Computed values

Within transition-state theory on HSE06-D3(BJ)//r2SCAN+rVV10, the reaction O-Hf(NEtMe)3* + MeNH2 → O-Hf(NHMe)(NEtMe)2* + HNEtMe (co-reactant's ligand exchange; following O-H* + Hf(NEtMe)4 → O-Hf(NEtMe)3* + HNEtMe; the grafted Hf is bonded to one O and one OH of the surface) on low-cristobalite SiO₂(101) with 4.9 single silanol groups per square nanometre (1.63 nm² supercell) (remark: r2SCAN+rVV10 missed its lab check on barriers; a barrierless path may exist; a lower path may exist) is found to have a log10 of the rate constant of crossing the barrier in s⁻¹ (from the adsorbed state, 100 °C) of 0.2, a log10 of the rate constant of crossing the barrier in s⁻¹ (from the adsorbed state, 200 °C) of 2.9, a log10 of the rate constant of crossing the barrier in s⁻¹ (from the adsorbed state, 300 °C) of 4.7 and a log10 of the rate constant of crossing the barrier in s⁻¹ (from the adsorbed state, 400 °C) of 6.0.

An In atom (bonded to 5 O; to 6 O without the defect; 2.39 Å from the defect) at an O vacancy (charge 0; the missing O was bonded to 3 In; nearest metals In at 1.7 Å, In at 2.1 Å, In at 2.4 Å, Ga at 2.9 Å and Ga at 3.5 Å) in amorphous InGaZnO4 (cooled at 3 K/ps) was studied in r²SCAN (remark: such values missed their lab check, which had only other elements; a learned potential made the glass), where its quadrupole coupling C_Q of ¹¹⁵In equals 389 MHz and its field-gradient asymmetry η equals 0.21.